Experiment gives AgInSe2 (I-42d) a band gap of 1.24 eV (chalcopyrite, direct).
Task: estimate the G₀W₀@HSE06 result for chalcopyrite AgInSe2 (space group I-42d) (on the r2SCAN+rVV10 structure).
Answer: calculated band gap E_g 1.4 eV

Q: What does r²SCAN + SOC give for mobile holes (h⁺) in monoclinic Mo4O15Y2 (space group #14) (remark: The holes are so heavy that they may hop rather than move in bands, which the calculation assumes)?
A: The maximum PF/τ at 600 K is 5.7 ×10¹⁰ W/(m K² s) and the maximum PF/τ at 900 K is 5.8 ×10¹⁰ W/(m K² s).